| Crystal | Symmetry | System | Method | Adsorbate height h_Cl measured from the film's topmost atom [angstrom] | Shortest Cl–Si adsorbate–substrate distance [angstrom] |
|---|---|---|---|---|---|
| NiSi | Pnma | free-standing (010) nanofilm (thickness 0.67 nm), 4 atomic layers, with 3.5 Cl atoms/nm² adsorbed in an ordered layer on the top face | r²SCAN | 1.96 | 2.10 |